Simulation summary

| Formula | System | Theory | Remark | Result |
|---|---|---|---|---|
| single Ru adatom at a B step (with a triangular microfacet) of fcc Co(111) | - | r²SCAN+rVV10 | this method missed its lab check on metal adatoms | E_ads(step foot) relative to the gas-phase atom (negative = exothermic) -5.945 eV |
| In-Ga-Zn oxide (amorphous, 1:3:2 metal atomic ratio) | In atom (with a share of the trapped electrons; neighbours O at 2.15, 2.22, 2.23 and 2.36 Å; nearest metal Zn at 2.52 Å; 2.73 Å from the defect) at an O vacancy holding one H (charge -1; as H on metal; the missing O was bonded to 1 In, 1 Ga and 2 Zn; nearest metals Ga at 1.5 Å, Zn at 1.9 Å, Zn at 2.6 Å, In at 2.7 Å and Ga at 3.6 Å) | r2SCAN meta-GGA | such values missed their lab check, which had only other elements; a learned potential made the glass; it may ionize in a larger cell; metals trap two of the electrons, and in HSE06 such forms are almost never as stable as charge +1 | ¹¹⁵In NMR quadrupolar coupling parameter C_Q -271 MHz; EFG asymmetry parameter η 0.42 |
| the gas-phase dissociation GaCl(AsH3) → GaCl + AsH3 | - | ωB97M-V//ωB97X-D3(BJ) | not checked against measurements | BDE at 0 K 0.09 eV |
| Ga2O3 with an amorphous structure | O atom (bonded to 3 Ga at 1.88 to 1.99 Å), pristine structure from quench run 4 | LAK on r²SCAN geometries | such values missed their lab check; a learned potential made the glass | ¹⁷O quadrupole coupling constant (C_Q) -5.10 MHz |